According to rev-vdW-DF2, an isolated sheet of rhombohedral BrZr (R-3m, No. 166) (2-layer slab) has a cleavage energy Ecl of 0.3 J/m2.